## wurtzite BeO, -1% (0001) biaxial strain
DFT-PBEsol results
remark: without LO-TO splitting
highest-frequency Γ mode without LO–TO splitting: 885 cm^-1
lab value: unstrained BeO (bromellite, P63mc): highest zone-centre phonon 1097 cm⁻¹ (Raman)

## Co₇TbO₁₂ (space group #204)
PBE+U results
average volume per atom: 9.2 Å3/atom

## ordered BaHf₀.₅Ti₀.₅O₃ (space group #123)
DFT-PBEsol results
remark: doubtful: the cells may differ in a second way, such as a distortion that only some of them made, so their differences needn't come from the stated change
energy relative to the Pmm2 ordering: 2.647 meV/atom

## PbTaS₂ (space group #194)
DFT-PBE results
volumetric mass density: 8.462 g/cc
mean nearest-neighbour distance: 2.604 Å
a-axis length: 3.373 Å
unit-cell parameter c: 18.01 Å
average Pb-site bond length (2 nearest neighbors): 2.957 Å
lab value: a = 3.3 Å (hexagonal)